First-principles data

Formula; System; Theory; Remark; Enthalpy change of the reaction at 298 K [eV]
reaction Ni(iPr-amd)2(g) + 3/4 [AlH(CH3)2]2(g) → NiAl(s) + 1/2 Al(CH3)3(g) + 2 CH3CH(CH3)NC(CH3)NC(CH3)CH3(g) + H2(g) + 3/2 CH4(g); iPr-amd: N,N'-diisopropylacetamidinate; ωB97M(2) with measured sublimation enthalpies and rev-vdW-DF2's formation energy of the solid; the same calculation in ωB97M-V missed its lab check; -0.79